Simulation summary

| Crystal | Space group | Method | Result | experiment |
|---|---|---|---|---|
| CaMoSiO5 | #15 | r²SCAN+U | volume 12.2 Å³/atom | - |
| SrMnRuP2 | I-4m2 | r2SCAN meta-GGA | log moment slope with log volume 0.75; hydrostatic bulk modulus 76.8 GPa | - |
| CaZnP | #12 | HSE06 hybrid DFT | theoretical band gap 1.16 eV | - |
| BaHgSnS4 | #40 | r²SCAN+rVV10 | density 4.97 g/cm³ | BaHgSnS4 (β, orthorhombic): density = 4.96 g/cm³ (directly measured density) |